## Ta2O5 (space group C2), (001) surface, ending in O over Ta
r2SCAN results
outer atoms move out from slab middle (O): -0.26 Å

## orthorhombic NiVSi (space group Pnma), (100) facet, top layer V, then Ni
r2SCAN results
outer atoms move out from slab middle (V): -0.17 Å

## SrGe2O5 (space group P-1), (110) surface, ending in 2 O over O
r2SCAN results
outer atoms move out from slab middle (O): -0.14 Å

## B19 IrW, (100) facet, top layer IrW, then IrW
r2SCAN results
outer atoms move out from slab middle (W): -0.12 Å
outer atoms move out from slab middle (Ir): -0.04 Å

## A15 InNb3, (100) facet, top layer a half layer of Nb, then Nb2In
r2SCAN results
outer atoms move out from slab middle (Nb): -0.15 Å

## hexagonal SnCuY3S7 (space group P6_3), (11-20) facet, top layer Y, then Y and 2 S
r2SCAN results
outer atoms move out from slab middle (Y): -0.66 Å

## orthorhombic Ag2GeSe2S (space group Cmc2_1), (100) facet, top layer Se, then Ag
r2SCAN+rVV10 results
outer atoms move out from slab middle (Se): 0.07 Å

## monoclinic Sr2GeF8 (space group C2/m), (100) facet, top layer Sr, then 3 F
r2SCAN results
outer atoms move out from slab middle (Sr): -0.22 Å

## calcium metaborate(II), (110) facet, top layer Ca, then O
r2SCAN results
outer atoms move out from slab middle (Ca): -0.25 Å

## tetragonal Sc2Sb (space group P4/nmm), (100) facet, top layer Sc2Sb, then Sc2Sb
r2SCAN results
outer atoms move out from slab middle (Sb): 0.00 Å

## beta-mercury sulfide (space group F-43m), (100) facet, top layer a half layer of Hg, then S
r2SCAN+rVV10 results
outer atoms move out from slab middle (Hg): -1.21 Å

## TaW (space group Fd-3m), (110) surface, ending in TaW over TaW
r2SCAN results
outer atoms move out from slab middle (Ta): 0.02 Å
outer atoms move out from slab middle (W): -0.13 Å

## tetragonal chromium monoboride (space group I4_1/amd), (112) facet, top layer B, then Cr
r2SCAN results
outer atoms move out from slab middle (B): -0.03 Å

## orthorhombic NiCu2O3 (space group Pmmn), (001) facet, top layer Ni, then O and 2 Cu
r2SCAN+U results
outer atoms move out from slab middle (Ni): -0.24 Å

## trigonal Sc3N2 (space group P-3m1), (0001) facet, top layer Sc, then N
r2SCAN results
outer atoms move out from slab middle (Sc): 0.02 Å

## Ruddlesden-Popper SrLa2Al2O7 (space group I4/mmm), (103) surface, ending in half a plane of Sr over O
r2SCAN results
outer atoms move out from slab middle (Sr): -0.22 Å